{"formula": "Zr2SiN", "sg": "P6_3/mmc, hexagonal", "case": "neutral N monovacancy (V(N))", "xc": "r²SCANh", "vacancy-induced change in total magnetic moment [μB]": 0.00}
{"formula": "Sb8Se9S3", "sg": "P-1", "case": "neutral S vacancy", "xc": "r²SCAN+rVV10", "vacancy-induced change in total magnetic moment [μB]": 0.00}
{"formula": "ScTaRu2", "sg": "Fm-3m, cubic", "case": "neutral Ta monovacancy (V(Ta))", "xc": "DFT-r2SCAN", "vacancy-induced change in total magnetic moment [μB]": 0.00}
{"formula": "X2-Y2SiO5", "sg": "C2/c", "case": "neutral O vacancy", "xc": "DFT-r2SCAN", "vacancy-induced change in total magnetic moment [μB]": 0.00}
{"formula": "YN", "sg": "F-43m", "case": "neutral N vacancy", "xc": "DFT-r2SCAN", "vacancy-induced change in total magnetic moment [μB]": 0.99}
{"formula": "Ag2BeSnS4", "sg": "I-4, tetragonal", "case": "neutral S monovacancy (V(S))", "xc": "HSE06+D3", "vacancy-induced change in total magnetic moment [μB]": 0.00}
{"formula": "rhombohedral Bi2Se3", "sg": "R-3m", "case": "neutral Se vacancy", "xc": "DFT-r2SCAN", "vacancy-induced change in total magnetic moment [μB]": 0.00}
{"formula": "PrAu2In", "sg": "Fm-3m", "case": "neutral Au vacancy", "xc": "DFT-r2SCAN", "remark": "4f moments left out", "vacancy-induced change in total magnetic moment [μB]": 0.00}
{"formula": "CsZn4P3", "sg": "P4/mmm, tetragonal", "case": "neutral Zn monovacancy (V(Zn))", "xc": "DFT-r2SCAN", "vacancy-induced change in total magnetic moment [μB]": 0.00}
{"formula": "ordered Cd0.125Zn0.875S", "sg": "F-43m, cubic", "case": "neutral Zn monovacancy (V(Zn))", "xc": "DFT-r2SCAN", "vacancy-induced change in total magnetic moment [μB]": 1.5}
{"formula": "LaAg4Zn2", "sg": "I4/mmm, tetragonal", "case": "neutral La monovacancy (V(La))", "xc": "DFT-r2SCAN", "vacancy-induced change in total magnetic moment [μB]": 0.00}
{"formula": "Ho2Mo2C3", "sg": "C2/m", "case": "neutral C vacancy", "xc": "DFT-r2SCAN", "remark": "4f moments left out", "vacancy-induced change in total magnetic moment [μB]": 0.00}
{"formula": "ordered Cd0.875Zn0.125Te", "sg": "F-43m, cubic", "case": "neutral Cd monovacancy (V(Cd))", "xc": "r²SCAN+rVV10", "vacancy-induced change in total magnetic moment [μB]": 0.00}
{"formula": "Al2TeSe2", "sg": "I4_1md, tetragonal", "case": "neutral Al monovacancy (V(Al))", "xc": "DFT-r2SCAN", "vacancy-induced change in total magnetic moment [μB]": 1}
{"formula": "Zr4BN3", "sg": "Pm-3m", "case": "neutral N vacancy", "xc": "DFT-r2SCAN", "vacancy-induced change in total magnetic moment [μB]": 0.00}
{"formula": "Sr4Bi6O19", "sg": "I23, cubic", "case": "neutral Bi monovacancy (V(Bi))", "xc": "DFT-r2SCAN", "vacancy-induced change in total magnetic moment [μB]": 1}
{"formula": "ThTi2O6", "sg": "C2/m", "case": "neutral Ti vacancy", "xc": "DFT-r2SCAN", "vacancy-induced change in total magnetic moment [μB]": 0.00}
{"formula": "AgSbTe", "sg": "Pnma, orthorhombic", "case": "neutral Ag monovacancy (V(Ag))", "xc": "r²SCAN+rVV10", "vacancy-induced change in total magnetic moment [μB]": 0.00}
{"formula": "LaPtCuSn2", "sg": "P2_1/m, monoclinic", "case": "neutral Cu monovacancy (V(Cu))", "xc": "DFT-r2SCAN", "vacancy-induced change in total magnetic moment [μB]": 0.00}
{"formula": "Ba3Ga3N5", "sg": "C2/c", "case": "neutral Ga vacancy", "xc": "DFT-r2SCAN", "vacancy-induced change in total magnetic moment [μB]": 1}
{"formula": "BaRh2Ge4S6", "sg": "Pbca, orthorhombic", "case": "neutral Rh monovacancy (V(Rh))", "xc": "DFT-r2SCAN", "vacancy-induced change in total magnetic moment [μB]": 1}
{"formula": "Tl2Cu2Zr3S8", "sg": "C2/m, monoclinic", "case": "neutral S monovacancy (V(S))", "xc": "DFT-r2SCAN", "vacancy-induced change in total magnetic moment [μB]": 0.00}
{"formula": "M'-yttrium tantalate", "sg": "P2/c, monoclinic", "case": "neutral O monovacancy (V(O))", "xc": "DFT-HSE06", "vacancy-induced change in total magnetic moment [μB]": 0.00}
{"formula": "chalcopyrite ZnSiSb2", "case": "neutral Zn monovacancy (V(Zn))", "xc": "DFT-r2SCAN", "vacancy-induced change in total magnetic moment [μB]": 0.00}
{"formula": "Ba3LaO4", "sg": "R-3m, rhombohedral", "case": "neutral O monovacancy (V(O))", "xc": "DFT-r2SCAN", "vacancy-induced change in total magnetic moment [μB]": 0.00}
{"formula": "Fe2Co3Ga", "sg": "P-3m1", "case": "neutral Co vacancy", "xc": "DFT-r2SCAN", "vacancy-induced change in total magnetic moment [μB]": -1.05}
{"formula": "HfMnIr2", "sg": "P4/mmm", "case": "neutral Mn vacancy", "xc": "DFT-r2SCAN", "vacancy-induced change in total magnetic moment [μB]": 4.65}
{"formula": "ZrTi2O6", "sg": "P1, triclinic", "case": "neutral O monovacancy (V(O))", "xc": "r²SCAN+U", "vacancy-induced change in total magnetic moment [μB]": 2}
{"formula": "Li4FeNbW2O12", "sg": "P1, triclinic", "case": "neutral O monovacancy (V(O))", "xc": "DFT-r2SCAN", "vacancy-induced change in total magnetic moment [μB]": 0.29}
{"formula": "BiTeS", "sg": "C2/m", "case": "neutral S vacancy", "xc": "r²SCAN+rVV10", "vacancy-induced change in total magnetic moment [μB]": 0.00}
{"formula": "PrPdSnH2", "sg": "P6_3/mmc, hexagonal", "case": "neutral Pr monovacancy (V(Pr))", "xc": "DFT-r2SCAN", "remark": "4f moments left out", "vacancy-induced change in total magnetic moment [μB]": 0.00}
{"formula": "La3Nb8O24", "sg": "C2/m", "case": "neutral O vacancy", "xc": "DFT-r2SCAN", "vacancy-induced change in total magnetic moment [μB]": 0.00}